Simulation summary

formula; case; method; remark; segregation energy ΔE_seg (zero for Y at the film centre, negative = more stable) [eV per Y]
a free-standing (-111) film of 6 cation layers cut from monoclinic (P21/c) ZrO2; bare, doped with 2 Y for Zr and 1 O vacancy per 44 Å² cell, dopants in the second cation layer; LDA on r²SCAN+rVV10 geometries; "the same calculation in r2SCAN+rVV10 missed its lab check; includes a move of the O vacancy to the surface"; -0.598